{"formula": "InGaZnO4 in a low-density amorphous state at 5.24 g/cm³", "case": "O atom (bonded to 3 In; to 4 In without the defect; 3.54 Å from the defect) at interstitial H (charge +1; as a hydroxyl; nearest metals In at 2.8 Å, Zn at 2.9 Å, In at 3.0 Å, Zn at 3.0 Å and In at 3.1 Å)", "xc": "HSE06 on r2SCAN geometries", "remark": "such values missed their lab check; a learned potential made the glass; includes a lasting rearrangement of the glass", "NQCC C_Q for ¹⁷O [MHz]": 4.69}